DFT results

LDA run on TaV2W3 in Cmmm, no. 65 finished: bulk elastic modulus = 274 GPa
PET-OMAD-S (machine-learned potential) run on Ga2PAs in Pmn21 finished: bulk elastic modulus = 71 GPa
MACE-MPA-0 (machine-learned potential) run on Ta5NbC2N in P1 finished: bulk elastic modulus = 277 GPa
EAM (force field) run on MoTa3W4 in Pm, no. 6 finished: bulk elastic modulus = 257 GPa
PBE+D3(BJ) run on GaInS2 in P-6m2, no. 187 finished: bulk elastic modulus = 31 GPa
PET-OMat-S (machine-learned potential) run on InMgNi2Zr in Cmmm, no. 65 finished: bulk elastic modulus = 99 GPa
LDA run on Li2ScTa in Pmm2, no. 25 finished: bulk elastic modulus = 60 GPa
PBEsol run on GaInN3Sc in P3m1, no. 156 finished: bulk elastic modulus = 204 GPa
PBEsol run on MgZn4O5 in Imm2 finished: bulk elastic modulus = 139 GPa
PBE run on cubic perovskite BaNbO3 finished: bulk elastic modulus = 169 GPa
PET-OMat-S (machine-learned potential) run on MgSeTe4Zn4 in Imm2, no. 44 finished: bulk elastic modulus = 42 GPa
rVV10 run on Al5BN6 in P-62m, no. 189 finished: bulk elastic modulus = 94 GPa
PET-MAD-S 1.6 (machine-learned potential) run on Hf2Zr2C3 in R3m finished: bulk elastic modulus = 134 GPa
PET-OMat-S (machine-learned potential) run on ISi2Y3 in P-3m1, no. 164 finished: bulk elastic modulus = 42 GPa
MACE-MPA-0 (machine-learned potential) run on GeNiPdSi in Pmn21, no. 31 finished: bulk elastic modulus = 138 GPa
PET-MAD-S 1.6 (machine-learned potential) run on HfN8Nb4Zr3 in P-6m2, no. 187 finished: bulk elastic modulus = 243 GPa
PET-MAD-S 1.6 (machine-learned potential) run on Ag3Cu in Pm-3m, no. 221 finished: bulk elastic modulus = 96 GPa
PBEsol run on InGa2Al2P5 in Imm2 finished: bulk elastic modulus = 82 GPa
PET-OMat-S+D3(BJ) (machine-learned potential) run on Se2Zr in P-3m1, no. 164 finished: bulk elastic modulus = 41 GPa
MACE-MPA-0 (machine-learned potential) run on Na4O12I3Br in R3 finished: bulk elastic modulus = 21 GPa
MACE-MPA-0 (machine-learned potential) run on AuCoIn4 in R-3m, no. 166 finished: bulk elastic modulus = 70 GPa
PET-OMAD-S (machine-learned potential) run on CsRbCd8As6 in P2/m finished: bulk elastic modulus = 37 GPa
PET-OMat-S (machine-learned potential) run on Al3Co2Ga3Pt2 in Pm, no. 6 finished: bulk elastic modulus = 134 GPa
PET-MAD-S 1.6 (machine-learned potential) run on N6Sc5Y in C2/m, no. 12 finished: bulk elastic modulus = 182 GPa